DFT results

A surface Ta atom (bonded to 6 O; 3.8 Å below the adsorbate-free surface's top heavy atom) beside the adsorbed product of the step O-H* + O-Ta(NtBu)(NEt2)2* → (O)2Ta(NtBu)(NEt2)* + HNEt2 (earlier: Ta(NtBu)(NEt2)3 binds at O-H and loses NEt2 as HNEt2) on amorphous Ta2O5 with 4.7 OH groups/nm² (adsorbate coverage of 0.79 per nm²) was studied in HSE06 ΔSCF on r2SCAN+rVV10 geometries (remark: its lab check passed, but had no case like this; one small patch, and a learned potential made the glass; the surface is metastable, as it has a lower form; the product may have lower forms; less sure for a transition metal in a compound), where its core-level Ta 4f7/2 binding-energy shift (relative to the substrate's own line) equals -0.08 eV.